Computed values

Compound, Symmetry, System, Theory, Remark, Hf-177 isotropic HFCC [MHz], Axial part (A∥ − A_iso)/2 of the ¹⁷⁷Hf hyperfine tensor [MHz]
orthorhombic HfO₂, Pca2₁, "carbon-lanthanum pair (C(O)–La(Hf)), charge 0, spin 1/2, on the O site with 4 Hf at a mean 2.18 Å, about C1 symmetry, nucleus: Hf with 6 O at 2.05 to 2.17 Å and 1 C at 2.57 Å, 2.57 Å from the atom with the most spin", PBEsol on HSE06 geometries, the electron may be partly the host's own; the isotropic part lacks core polarization, 49.0, 7.53